SrFeO6I (P312) | PBEsol+U (remark: not the ground state) | largest local magnetic moment (spin contribution): 4.202 Bohr magnetons
intermetallic TaPd(110) slab (P4/mmm, No. 123), 3.9 Å thick film | HISS (remark: doubtful: it includes the strain energy of another functional's geometry) | surface energy per unit area: 2.43 J m⁻²